First-principles data

According to DFT-r2SCAN, diplatinum silicide in I4/mmm has a Fermi-level density of states D(EF) of the bulk crystal of 0.236 states/(eV atom).